Calculated properties

Crystal  Symmetry  Case  Functional  Remark  Computed band gap [eV]  measured
Zn$_3$Si$_2$GeN$_6$  P31m, no. 157  -0.8% uniaxial strain along [11-20]  PBE  doubtful: the gap is so narrow that the bands may be crossed or inverted  0.02  -
zirconium silicate  F$\bar{4}$3m, no. 216  on the lattice of TiSiO4  PBE0  -  7.38  unstrained ZrSiO4 (phase not stated): band gap = 6.5 eV
PtZnF$_6$  R$\bar{3}$, no. 148  -  HSEsol  -  4.06  -
SnTiPb$_2$O$_6$  Pmm2, no. 25  +1.5% biaxial strain in the (010) plane, other dimensions held  PBE  -  1.70  -
Sb$_3$AsSe$_3$  R3m, no. 160  +1.2% uniaxial strain along [1-100]  r²SCAN+rVV10  -  1.38  -
BaB$_2$ZrO$_6$  R$\bar{3}$, no. 148  -1% biaxial strain in the (0001) plane  HSEsol  -  6.32  -
Al$_3$Ga$_2$InAs$_6$  P31m, no. 157  -  HSE06@PBE  -  1.50  -
ordered In$_{0.25}$Ga$_{0.75}$P$_{0.75}$As$_{0.25}$  P3m1, no. 156  -  HSE06  -  1.40  -